DFT results

DFT (PBEsol) run on Cu3Au-type TiPt3, [001] axis strained uniaxially by -1% finished: computed energy band gap = 0.00 eV
r²SCAN+D3(BJ) run on Xe (No. 229) finished: computed energy band gap = 6.94 eV [experiment: Xe (solid): band gap 9.28 eV (ionization to conduction band bottom)]
rVV10 run on BiAsS3 (R3m) finished: computed energy band gap = 0.59 eV
DFT (PBEsol) run on MgVO3 (Cmcm) finished: computed energy band gap = 0.89 eV
DFT (PBEsol) run on WTa2Co (No. 166) finished: computed energy band gap = 0.00 eV
M08-SO run on Kr (No. 225) finished: computed energy band gap = 9.91 eV [experiment: Kr (solid): band gap 11.6 eV (between occupied and unoccupied single-particle bands)]
r²SCAN+rVV10 run on In4N2PAs (No. 25), at 1.5 GPa finished: computed energy band gap = 0.00 eV
v2-sregTM run on Fe2Pt6CuAg (No. 8) finished: computed energy band gap = 0.00 eV
mBEEF run on PtCuGaAl (No. 216) finished: computed energy band gap = 0.00 eV
r²SCAN+D3(BJ) run on GaAlS3 (No. 36), (010) in-plane biaxial strain of -2.25% finished: computed energy band gap = 3.04 eV
HSE06+D3 run on C6H10N2O4 (No. 72), at 4 GPa finished: computed energy band gap = 2.28 eV
HSE06+D3 run on CB4Cl6O (No. 160), at 4 GPa finished: computed energy band gap = 5.19 eV